Relaxed structures from a DFT study of an O vacancy near the interface of Al2SiO5 on GaN(0001)

They can include metastable forms and reference structures, such as a clean host or a free molecule. Learned potentials proposed many of the starting structures, and made any amorphous part.

A reaction's end (Al30Ga75H5N75O75Si15, charge +1), relaxed in r2SCAN:
275
Lattice="11.4785 0 0 -0.4415 11.47 0 0.5053 -0.5656 23.5528" pbc="T T T"
N 3.595 0.934 0.045
N 0.48 1.655 0.032
N 10.308 7.827 0.01
N 1.01 10.117 0.014
N 2.712 3.952 0.105
N 8.064 5.57 0.071
N 7.23 8.619 0.071
N 9.386 10.87 0.054
N 4.956 6.325 0.157
Ga 8.479 0.737 0.511
Ga 5.382 1.533 0.517
Ga 7.57 3.746 0.549
Ga 10.699 3.014 0.615
Ga 1.445 5.302 0.624
Ga 9.886 6.005 0.597
Ga 0.609 8.304 0.617
Ga 5.861 9.867 0.601
Ga 2.811 10.581 0.619
Ga 2.242 2.189 0.706
Ga 4.492 4.516 0.659
Ga 6.731 6.849 0.7
Ga 3.64 7.605 0.674
Ga 8.965 9.072 0.698
Ga -0.322 11.372 0.697
N 8.484 0.693 2.482
N 5.403 1.462 2.49
N 7.604 3.75 2.514
N 5.855 9.895 2.55
N 2.295 2.198 2.624
N 10.701 2.985 2.567
N 4.514 4.508 2.602
N 1.442 5.306 2.58
N 9.835 6.042 2.556
N 6.741 6.821 2.628
N 3.626 7.592 2.611
N 0.574 8.331 2.561
N 8.962 9.101 2.619
N 2.763 10.629 2.566
N -0.334 11.378 2.615
Ga 6.728 0.205 3.182
Ga 3.649 0.938 3.211
Ga 0.529 1.701 3.245
Ga 8.925 2.478 3.167
Ga 5.847 3.238 3.188
Ga 2.747 4.002 3.219
Ga 11.154 4.771 3.205
Ga 8.067 5.527 3.199
Ga 4.959 6.299 3.213
Ga 10.287 7.818 3.223
Ga 7.177 8.611 3.225
Ga 4.09 9.373 3.226
Ga 1.006 10.112 3.234
Ga 9.365 10.897 3.219
Ga 1.879 7.069 3.256
N 6.73 0.19 5.138
N 8.935 2.469 5.123
N 5.845 3.237 5.137
N 8.061 5.529 5.149
N 3.639 0.937 5.163
N 0.543 1.696 5.189
N 2.747 3.994 5.168
N 11.153 4.763 5.152
N 4.956 6.299 5.159
N 1.874 7.069 5.194
N 10.28 7.833 5.17
N 7.169 8.605 5.169
N 4.082 9.365 5.171
N 0.997 10.123 5.181
N 9.376 10.892 5.164
Ga 11.582 -0.088 5.83
Ga 8.496 0.696 5.79
Ga 5.401 1.46 5.786
Ga 2.314 2.212 5.815
Ga 10.696 2.982 5.784
Ga 7.612 3.74 5.773
Ga 4.517 4.514 5.784
Ga 1.435 5.277 5.805
Ga 9.832 6.042 5.78
Ga 6.723 6.807 5.778
Ga 3.649 7.578 5.814
Ga 0.561 8.348 5.837
Ga 8.94 9.102 5.799
Ga 5.842 9.876 5.807
Ga 2.758 10.627 5.834
N 8.506 0.689 7.739
N 5.39 1.464 7.729
N 10.704 2.978 7.734
N 7.612 3.736 7.722
N 4.508 4.514 7.732
N 1.439 5.28 7.75
N 9.841 6.042 7.722
N 6.714 6.801 7.725
N 11.576 -0.096 7.795
N 2.309 2.205 7.78
N 3.649 7.572 7.756
N 0.575 8.362 7.788
N 8.941 9.091 7.75
N 5.831 9.87 7.758
N 2.752 10.619 7.795
Ga 6.726 0.199 8.345
Ga 8.062 5.537 8.31
Ga 3.647 0.928 8.409
Ga 0.528 1.698 8.392
Ga 8.945 2.475 8.371
Ga 5.832 3.251 8.358
Ga 2.755 4.005 8.389
Ga 11.156 4.759 8.359
Ga 4.951 6.287 8.398
Ga 1.894 7.062 8.4
Ga 10.285 7.825 8.374
Ga 7.165 8.582 8.366
Ga 4.072 9.335 8.444
Ga 9.356 10.866 8.419
Ga 0.997 10.139 8.482
N 8.081 5.549 10.236
N 6.719 0.223 10.267
N 8.955 2.489 10.332
N 5.824 3.265 10.303
N 11.168 4.749 10.31
N 1.901 7.055 10.336
N 10.321 7.81 10.314
N 7.152 8.568 10.306
N 3.647 0.921 10.374
N 0.508 1.688 10.359
N 2.74 4.002 10.357
N 4.943 6.265 10.354
N 4.065 9.307 10.407
N 9.312 10.849 10.394
N 0.989 10.169 10.502
Ga 7.605 3.795 10.847
Ga 8.45 0.71 10.947
Ga 5.413 1.466 10.924
Ga 2.292 2.201 10.88
Ga 9.837 6.036 10.858
Ga 6.723 6.777 10.884
Ga 5.853 9.882 10.894
Ga 11.486 -0.073 11.035
Ga 10.704 3 10.976
Ga 4.505 4.51 11.014
Ga 1.432 5.296 10.95
Ga 0.593 8.323 10.964
Ga 8.918 9.014 11.009
Ga 3.648 7.519 11.118
Ga 2.821 10.613 11.133
H 9.037 8.649 12.488
O 5.968 10.324 12.612
O 7.577 3.829 12.698
O 9.789 5.663 12.705
O 6.83 6.402 12.672
O 8.348 1.07 12.813
O 5.466 1.81 12.79
O 2.252 2.046 12.752
O 1.159 5.47 12.845
O 1.001 8.205 12.791
O 11.074 0.349 12.878
O 11.116 3.14 12.892
O 4.159 4.17 12.869
O 3.569 7.071 12.903
O 3.283 10.645 12.923
Al 7.127 2.253 13.39
Al 0.613 1.735 13.494
Al 11.136 4.819 13.487
Al 8.185 5.434 13.499
Al 3.884 2.249 13.558
Al 2.11 6.693 13.755
Al 9.501 0.165 13.865
O 8.124 10.082 13.995
Si 6.439 10.07 14.09
Si 0.562 8.849 14.219
Al 6.343 7.055 14.267
Si 4.26 4.793 14.393
Si 2.866 10.872 14.443
O 10.498 8.931 14.479
O 1.355 10.225 14.497
O 8.123 7.043 14.604
O 5.93 8.652 14.647
O 3.502 0.99 14.785
O 5.512 5.641 14.838
Al 8.837 8.636 14.828
O 8.713 4.503 14.897
O 2.869 5.448 15.033
O 0.794 1.548 15.146
O 7.167 2.358 15.064
O 4.132 3.271 15.069
O 1.137 7.544 15.105
O 6.467 -0.29 15.155
O 11.178 5.229 15.271
O 9.686 0.729 15.452
O 3.548 10.305 15.881
Si 9.74 4.747 16.038
O 8.618 9.207 16.413
Al 3.715 2.189 16.509
Si 6.694 2.426 16.541
Al 0.105 6.734 16.454
Al 1.059 0.837 16.63
Al 5.187 11.04 16.652
O 5.356 1.469 16.816
O 1.482 3.422 16.85
Al 2.528 4.801 16.757
O 10.003 3.349 16.873
Al 9.449 1.314 16.999
O 9.726 6.097 16.99
O 0.768 10.572 16.959
O 6.506 3.895 17.124
O 2.695 0.974 17.332
O 1.535 6.145 17.398
O 4.026 7.074 17.486
O 11.189 8.111 17.46
Al 2.648 10.631 17.452
O 7.769 1.65 17.553
O 3.84 3.813 17.578
Al 11.555 3.192 17.759
O 6.788 6.752 17.802
Si 8.149 9.696 17.82
O 6.536 10.144 17.757
O 11.249 1.361 17.902
Si 0.38 9.408 18.04
O 9.341 -0.284 18.212
O 4.219 10.805 18.238
Al 8.507 6.753 18.276
O 2.007 9.044 18.31
Al 5.393 4.033 18.429
Si 5.363 7.118 18.387
Al 2.509 7.321 18.358
O 8.469 8.468 18.833
O 11.29 4.097 19.2
Al 10.699 0.132 19.267
O 8.823 5.337 19.336
O 5.05 5.635 19.302
Al 5.487 10.171 19.254
O 11.18 10.172 19.253
Al 7.486 1.821 19.394
O 5.157 8.392 19.387
O 9.14 2.566 19.492
H 4.084 5.739 19.543
O 6.111 2.895 19.572
Si 9.747 4.113 19.731
O 7.103 0.14 19.983
O 2.677 6.673 19.956
O 10.673 0.884 20.912
O 5.26 10.181 21.134
O 1.804 -0.421 21.286
O 7.598 2.09 21.329
O 1.416 2.561 21.286
O 10.104 3.804 21.341
O 11.608 5.99 21.259
O 9.329 7.366 21.312
O 7.923 9.831 21.33
O 4.57 2.492 21.413
O 6.43 4.561 21.45
O 2.364 4.727 21.393
O 0.258 8.598 21.39
O 2.914 8.838 21.351
Al 9.41 2.147 21.532
Si 6.148 2.975 21.523
Al 0.474 4.282 21.548
O 6.212 7.494 21.471
Si 6.72 10.867 21.516
Si 2.931 6.288 21.55
Al 4.655 8.564 21.566
Al 0.86 0.961 21.723
Al 7.856 8.132 21.734
Al 3.038 3.16 21.816
Si 10.851 7.281 21.788
Si 1.531 9.527 21.798
Al 5.489 5.934 21.853
H 4.056 0.383 22.577
H 8.542 5.043 22.604
H 9.896 10.236 22.587
N 7.187 -0.295 23.276
N 9.456 1.939 23.424
N 6.293 2.742 23.426
N 2.424 6.525 23.367
N 11.718 4.193 23.496
N 4.635 8.77 23.512

A reaction's end (Al30Ga75H5N75O75Si15, charge +1), relaxed in r2SCAN:
275
Lattice="11.4785 0 0 -0.4415 11.47 0 0.5053 -0.5656 23.5528" pbc="T T T"
N 0.479 1.687 0.038
N 10.332 7.83 0.041
N 1.018 10.121 0.01
N 3.597 0.923 0.06
N 8.058 5.578 0.115
N 4.973 6.335 0.145
N 1.89 7.063 0.126
N 7.263 8.624 0.069
N 9.405 10.879 0.067
Ga 8.47 0.719 0.52
Ga 5.385 1.511 0.53
Ga 10.667 2.999 0.643
Ga 7.565 3.75 0.582
Ga 4.48 4.531 0.648
Ga 9.877 6.023 0.646
Ga 5.863 9.853 0.574
Ga 2.822 10.564 0.601
Ga 2.259 2.22 0.666
Ga 1.406 5.25 0.667
Ga 6.745 6.872 0.724
Ga 3.669 7.601 0.711
Ga 0.582 8.357 0.713
Ga 8.985 9.083 0.712
Ga -0.299 11.389 0.69
N 8.484 0.688 2.489
N 5.409 1.457 2.499
N 7.604 3.752 2.537
N 5.854 9.889 2.536
N 2.303 2.213 2.594
N 10.69 2.982 2.585
N 4.505 4.512 2.592
N 1.43 5.282 2.608
N 9.835 6.049 2.591
N 6.741 6.824 2.644
N 3.637 7.588 2.639
N 0.565 8.347 2.631
N 8.967 9.105 2.632
N 2.769 10.622 2.56
N -0.324 11.386 2.612
Ga 6.728 0.195 3.184
Ga 3.648 0.937 3.195
Ga 0.539 1.708 3.239
Ga 8.917 2.47 3.184
Ga 5.84 3.237 3.187
Ga 2.75 3.998 3.236
Ga 11.145 4.764 3.233
Ga 8.064 5.529 3.219
Ga 4.963 6.296 3.231
Ga 7.177 8.62 3.231
Ga 4.095 9.374 3.233
Ga 9.375 10.903 3.223
Ga 1.881 7.061 3.264
Ga 10.28 7.825 3.261
Ga 1.015 10.13 3.257
N 6.733 0.186 5.139
N 8.934 2.467 5.133
N 5.844 3.238 5.135
N 3.639 0.938 5.152
N 0.549 1.699 5.184
N 2.752 3.992 5.178
N 11.15 4.761 5.171
N 8.061 5.529 5.162
N 4.96 6.296 5.17
N 1.876 7.065 5.2
N 10.277 7.834 5.197
N 7.171 8.607 5.174
N 4.085 9.367 5.176
N 1.002 10.13 5.197
N 9.382 10.894 5.167
Ga 11.585 -0.082 5.834
Ga 8.498 0.692 5.794
Ga 5.402 1.459 5.779
Ga 2.318 2.209 5.817
Ga 10.698 2.977 5.79
Ga 7.611 3.739 5.777
Ga 4.521 4.512 5.792
Ga 1.437 5.275 5.811
Ga 9.83 6.041 5.795
Ga 6.726 6.81 5.786
Ga 3.651 7.578 5.815
Ga 0.566 8.35 5.842
Ga 8.94 9.108 5.81
Ga 5.844 9.875 5.814
Ga 2.765 10.631 5.837
N 8.512 0.687 7.74
N 5.395 1.463 7.721
N 10.708 2.975 7.735
N 7.616 3.735 7.723
N 4.513 4.514 7.735
N 9.842 6.042 7.731
N 6.718 6.802 7.729
N 11.578 -0.094 7.795
N 2.314 2.202 7.778
N 1.442 5.279 7.75
N 3.653 7.573 7.755
N 0.579 8.363 7.79
N 8.943 9.094 7.757
N 5.835 9.868 7.761
N 2.76 10.62 7.795
Ga 6.731 0.198 8.339
Ga 8.062 5.535 8.314
Ga 3.655 0.927 8.406
Ga 0.532 1.697 8.393
Ga 8.948 2.473 8.372
Ga 5.837 3.249 8.355
Ga 2.758 4.004 8.384
Ga 11.158 4.757 8.358
Ga 4.955 6.289 8.397
Ga 1.899 7.061 8.396
Ga 10.288 7.826 8.372
Ga 7.168 8.582 8.371
Ga 4.076 9.333 8.447
Ga 9.361 10.866 8.425
Ga 1.003 10.143 8.476
N 8.082 5.548 10.237
N 6.731 0.22 10.257
N 8.959 2.487 10.33
N 5.831 3.265 10.296
N 2.742 4.002 10.345
N 11.168 4.747 10.304
N 4.947 6.267 10.348
N 1.907 7.053 10.327
N 10.324 7.81 10.309
N 7.156 8.566 10.309
N 3.66 0.922 10.368
N 0.514 1.688 10.355
N 4.071 9.303 10.41
N 9.323 10.846 10.401
N 0.997 10.173 10.488
Ga 7.61 3.793 10.848
Ga 8.458 0.706 10.947
Ga 5.431 1.464 10.911
Ga 2.301 2.202 10.864
Ga 1.432 5.295 10.937
Ga 9.84 6.037 10.852
Ga 6.725 6.776 10.886
Ga 0.599 8.326 10.944
Ga 5.858 9.883 10.89
Ga 11.499 -0.073 11.034
Ga 10.708 2.998 10.971
Ga 4.51 4.511 10.997
Ga 8.923 9.01 11.01
Ga 3.649 7.513 11.118
Ga 2.825 10.614 11.124
H 9.032 8.62 12.484
O 6.003 10.354 12.599
O 2.275 2.042 12.732
O 7.591 3.825 12.699
O 9.786 5.662 12.695
O 6.822 6.393 12.671
O 8.382 1.069 12.812
O 5.505 1.798 12.775
O 4.17 4.165 12.839
O 1.146 5.469 12.824
O 1.022 8.229 12.752
O 11.109 0.346 12.883
O 11.121 3.137 12.881
O 3.577 7.043 12.9
O 3.285 10.65 12.912
Al 7.159 2.248 13.395
Al 0.638 1.746 13.488
Al 3.917 2.239 13.511
Al 11.127 4.815 13.476
Al 8.185 5.438 13.493
Al 2.128 6.645 13.749
Al 9.535 0.164 13.859
O 8.162 10.078 13.988
Si 6.475 10.074 14.072
Si 0.591 8.845 14.188
Al 6.342 7.057 14.267
Si 4.275 4.771 14.373
Si 2.875 10.874 14.435
O 10.526 8.884 14.462
O 1.374 10.213 14.516
O 8.124 7.047 14.588
O 5.938 8.662 14.612
O 3.538 0.996 14.762
O 5.494 5.654 14.833
Al 8.861 8.624 14.816
O 8.712 4.531 14.904
O 4.243 3.235 15.006
O 2.836 5.333 15.001
O 0.862 1.628 15.134
O 7.25 2.356 15.069
O 1.182 7.535 15.056
O 6.525 -0.295 15.15
O 11.171 5.245 15.253
O 9.737 0.725 15.446
O 3.579 10.333 15.863
Si 9.734 4.794 16.047
Al 3.867 2.147 16.418
Al 0.095 6.774 16.385
O 8.635 9.171 16.412
Si 6.768 2.422 16.543
Al 5.231 11.004 16.637
Al 1.133 1.125 16.71
Al 2.422 4.679 16.726
O 5.452 1.43 16.791
Al 9.453 1.152 17.029
O 1.334 3.337 17.022
O 9.942 3.465 16.965
O 9.742 6.165 16.978
O 0.764 10.794 16.985
O 6.504 3.87 17.144
O 2.803 1.067 17.331
O 1.535 6.132 17.269
O 4.108 7.243 17.255
O 11.241 8.217 17.314
O 3.815 3.767 17.446
Al 2.67 10.724 17.417
O 7.817 1.628 17.569
O 6.8 6.809 17.671
O 6.553 10.104 17.736
Si 8.155 9.65 17.817
Al 11.393 3.238 17.927
Si 0.405 9.512 17.937
O 11.171 1.402 17.975
Al 2.555 7.411 18.041
O 2.03 9.121 18.134
O 9.365 -0.343 18.213
Al 8.475 6.772 18.225
O 4.25 10.808 18.22
Si 5.36 7.124 18.259
Al 5.318 4.013 18.404
O 8.477 8.451 18.857
O 4.985 5.666 19.131
Al 5.494 10.13 19.237
O 11.21 10.15 19.234
Al 10.713 0.096 19.295
O 8.713 5.378 19.326
Al 7.402 1.795 19.389
O 11.169 4.113 19.397
O 5.177 8.345 19.354
O 9.024 2.603 19.568
O 6.013 2.844 19.551
O 2.644 6.823 19.646
Si 9.573 4.149 19.799
O 7.133 0.087 19.944
Si 3.719 5.911 20.356
O 3.134 4.447 20.604
O 10.659 0.936 20.907
O 5.331 10.116 21.114
O 1.734 -0.377 21.306
O 1.364 2.709 21.347
O 9.414 7.311 21.33
O 2.954 8.975 21.302
O 8.015 9.855 21.348
O 7.523 1.976 21.359
O 9.886 3.859 21.432
O 6.401 4.459 21.447
O 0.266 5.938 21.366
O 0.301 8.58 21.396
Al 9.322 2.126 21.544
O 4.607 2.217 21.518
O 6.319 7.494 21.459
Al 4.647 8.512 21.499
Si 6.758 10.844 21.497
Si 6.109 2.873 21.594
Al 11.704 4.215 21.579
Al 0.839 1.036 21.738
Al 3.131 3.13 21.691
Al 7.95 8.14 21.72
Si 10.94 7.252 21.816
Si 1.552 9.555 21.775
Al 5.643 5.934 21.867
H 4.094 0.396 22.591
H 8.564 5.042 22.649
H 9.908 10.239 22.6
H 2.368 6.531 22.658
N 7.187 -0.32 23.272
N 9.43 1.927 23.434
N 6.292 2.734 23.473
N 3.209 3.437 23.55
N 11.667 4.178 23.521
N 4.636 8.733 23.483

A reaction's end (Al30Ga75H5N75O75Si15, charge +1), relaxed in r2SCAN:
275
Lattice="11.4785 0 0 -0.4415 11.47 0 0.5053 -0.5656 23.5528" pbc="T T T"
N 3.598 0.918 0.02
N 0.474 1.657 0.045
N 10.298 7.838 0.044
N 7.237 8.59 0.008
N 1.002 10.133 0.029
N 2.695 3.949 0.08
N 8.072 5.55 0.068
N 9.385 10.862 0.062
Ga 8.47 0.725 0.501
Ga 5.393 1.495 0.498
Ga 5.859 9.831 0.549
Ga 10.695 3.002 0.64
Ga 7.58 3.728 0.554
Ga 4.501 4.503 0.574
Ga 1.423 5.278 0.631
Ga 9.874 5.995 0.611
Ga 6.683 6.816 0.6
Ga 3.641 7.543 0.552
Ga 2.828 10.553 0.59
Ga 2.248 2.177 0.69
Ga 0.595 8.336 0.659
Ga 8.932 9.073 0.708
Ga -0.331 11.377 0.714
N 8.478 0.685 2.474
N 5.401 1.443 2.471
N 7.603 3.736 2.511
N 4.513 4.499 2.535
N 3.62 7.557 2.52
N 5.851 9.876 2.509
N 2.764 10.612 2.543
N 2.297 2.186 2.608
N 10.697 2.979 2.581
N 1.431 5.294 2.57
N 9.829 6.035 2.557
N 6.713 6.803 2.551
N 0.568 8.328 2.579
N 8.948 9.091 2.619
N -0.341 11.373 2.626
Ga 6.721 0.183 3.165
Ga 3.651 0.92 3.197
Ga 8.917 2.465 3.174
Ga 5.837 3.226 3.161
Ga 2.755 3.991 3.194
Ga 11.145 4.763 3.216
Ga 8.044 5.523 3.175
Ga 4.947 6.282 3.177
Ga 1.887 7.057 3.236
Ga 10.276 7.812 3.228
Ga 7.156 8.586 3.196
Ga 4.087 9.339 3.178
Ga 1.01 10.113 3.237
Ga 9.354 10.89 3.222
Ga 0.532 1.696 3.251
N 6.724 0.179 5.123
N 8.928 2.462 5.125
N 5.835 3.229 5.115
N 2.746 3.987 5.147
N 8.049 5.525 5.128
N 4.949 6.288 5.126
N 7.16 8.589 5.144
N 4.076 9.347 5.135
N 3.635 0.927 5.15
N 0.541 1.692 5.191
N 11.147 4.758 5.155
N 1.873 7.06 5.173
N 10.273 7.827 5.169
N 0.993 10.118 5.179
N 9.368 10.886 5.163
Ga 11.576 -0.094 5.831
Ga 8.486 0.687 5.792
Ga 5.396 1.452 5.777
Ga 2.315 2.205 5.812
Ga 10.69 2.975 5.79
Ga 7.601 3.735 5.763
Ga 4.513 4.506 5.773
Ga 1.435 5.268 5.798
Ga 9.82 6.035 5.776
Ga 6.712 6.798 5.768
Ga 3.647 7.566 5.799
Ga 0.559 8.339 5.829
Ga 8.927 9.095 5.794
Ga 5.834 9.864 5.787
Ga 2.76 10.616 5.821
N 8.499 0.686 7.74
N 5.384 1.46 7.723
N 10.698 2.976 7.737
N 7.602 3.732 7.715
N 4.504 4.51 7.723
N 1.438 5.274 7.742
N 9.832 6.037 7.717
N 6.706 6.796 7.716
N 3.646 7.562 7.742
N 8.932 9.091 7.745
N 5.828 9.867 7.739
N 11.569 -0.099 7.794
N 2.307 2.202 7.779
N 0.57 8.355 7.78
N 2.75 10.612 7.783
Ga 6.718 0.195 8.345
Ga 8.053 5.532 8.309
Ga 3.643 0.92 8.411
Ga 0.524 1.695 8.396
Ga 8.936 2.473 8.375
Ga 5.823 3.246 8.363
Ga 2.754 4.003 8.395
Ga 11.153 4.759 8.361
Ga 4.945 6.279 8.401
Ga 1.891 7.056 8.396
Ga 10.275 7.822 8.367
Ga 7.156 8.579 8.363
Ga 4.073 9.326 8.43
Ga 9.349 10.866 8.426
Ga 0.992 10.135 8.476
N 8.074 5.547 10.235
N 6.71 0.225 10.269
N 8.947 2.49 10.336
N 5.814 3.264 10.31
N 11.167 4.755 10.312
N 1.897 7.054 10.33
N 10.307 7.813 10.306
N 7.145 8.568 10.302
N 3.639 0.913 10.381
N 0.502 1.692 10.361
N 2.741 4.004 10.365
N 4.938 6.258 10.359
N 4.072 9.299 10.383
N 9.308 10.857 10.406
N 0.98 10.168 10.493
Ga 5.403 1.465 10.94
Ga 2.288 2.203 10.888
Ga 7.597 3.794 10.855
Ga 9.83 6.039 10.859
Ga 6.718 6.778 10.887
Ga 5.846 9.883 10.9
Ga 8.438 0.714 10.965
Ga 10.698 3.006 10.979
Ga 4.501 4.506 11.047
Ga 1.433 5.299 10.965
Ga 0.582 8.321 10.953
Ga 8.91 9.018 11.011
Ga 11.486 -0.065 11.05
Ga 3.643 7.522 11.117
Ga 2.817 10.591 11.119
H 9.024 8.664 12.494
O 6.017 10.344 12.612
O 7.568 3.833 12.706
O 9.788 5.68 12.708
O 6.835 6.41 12.675
O 8.342 1.086 12.838
O 5.451 1.818 12.803
O 2.234 2.088 12.752
O 0.96 8.184 12.771
O 11.085 0.372 12.907
O 11.099 3.162 12.888
O 4.157 4.165 12.921
O 1.183 5.461 12.87
O 3.575 7.081 12.899
O 3.303 10.45 12.89
Al 7.107 2.265 13.415
Al 0.612 1.781 13.514
Al 11.136 4.838 13.493
Al 8.184 5.431 13.509
Al 3.864 2.247 13.606
Al 2.149 6.673 13.789
Al 9.503 0.184 13.882
O 8.139 10.095 14.033
Si 6.45 10.083 14.103
Si 0.551 8.833 14.197
Al 6.34 7.052 14.272
O 1.325 10.224 14.45
Si 2.867 10.809 14.383
Si 4.275 4.774 14.45
O 10.494 8.879 14.509
O 8.115 7.033 14.624
O 5.937 8.657 14.64
O 3.462 0.907 14.664
O 8.756 4.478 14.884
O 5.557 5.607 14.853
Al 8.828 8.628 14.859
O 7.097 2.423 15.089
O 4.085 3.262 15.145
O 2.944 5.521 15.107
O 1.167 7.558 15.1
O 6.474 -0.27 15.165
O 0.779 1.737 15.19
O 11.191 5.263 15.278
O 9.726 0.757 15.464
O 3.544 10.286 15.851
Si 9.758 4.77 16.038
Al 0.1 6.771 16.433
O 8.614 9.195 16.447
Al 5.596 -0.367 16.642
Al 1.054 0.83 16.568
Si 6.662 2.461 16.584
Al 3.625 2.403 16.745
O 5.303 1.531 16.855
O 10.1 3.389 16.884
O 0.75 10.584 16.887
Al 9.487 1.384 16.999
O 1.756 3.523 16.968
Al 2.764 5.044 16.952
O 9.682 6.125 16.968
O 6.587 3.91 17.244
O 2.677 0.99 17.309
O 1.465 6.194 17.435
O 11.158 8.145 17.435
Al 2.645 10.652 17.397
O 7.777 1.631 17.529
Al 11.711 3.249 17.716
O 3.912 6.651 17.686
O 3.989 3.901 17.759
O 6.69 6.747 17.849
Si 8.136 9.697 17.848
O 6.518 10.113 17.769
O 11.297 1.399 17.884
Si 0.38 9.434 17.986
O 9.353 -0.28 18.235
Al 8.436 6.741 18.243
O 2.017 9.071 18.217
O 4.201 10.815 18.22
Al 2.428 7.346 18.422
Al 5.534 4.096 18.615
Si 5.285 6.912 18.587
O 8.427 8.446 18.858
Al 10.739 0.159 19.245
O 11.336 4.101 19.2
Al 5.437 10.096 19.225
O 11.232 10.204 19.226
O 8.837 5.318 19.289
Al 7.542 1.733 19.376
O 4.931 8.315 19.367
O 9.17 2.546 19.466
O 6.212 2.835 19.647
O 5.265 5.592 19.642
Si 9.762 4.091 19.668
O 7.098 0.083 19.951
O 2.269 6.94 20.051
O 10.692 0.901 20.904
O 5.34 10.072 21.095
O 1.786 -0.376 21.288
O 7.671 1.95 21.346
O 1.432 2.556 21.29
O 10.124 3.831 21.301
O 2.366 4.716 21.304
O 9.407 7.278 21.286
O 6.301 7.479 21.35
O 8.022 9.837 21.326
O 4.63 2.621 21.414
O 0.264 8.637 21.42
O 2.937 8.993 21.368
Al 9.442 2.14 21.537
Si 6.263 2.929 21.516
Al 0.468 4.185 21.541
O 6.754 4.47 21.492
Al 5.692 5.832 21.505
O 0.399 6.066 21.455
Si 2.24 6.329 21.516
H 4.004 6.669 21.543
Al 4.63 8.482 21.503
Si 6.765 10.823 21.477
Al 0.845 0.975 21.745
Al 7.924 8.12 21.662
Al 3.065 3.187 21.791
Si 1.542 9.591 21.814
Si 10.885 7.334 21.857
H 4.055 0.356 22.553
H 8.545 4.982 22.6
H 9.89 10.232 22.595
N 7.192 -0.34 23.251
N 2.34 6.529 23.338
N 9.476 1.933 23.427
N 6.323 2.695 23.413
N 11.702 4.175 23.484
N 5.43 5.712 23.459
N 4.636 8.724 23.465
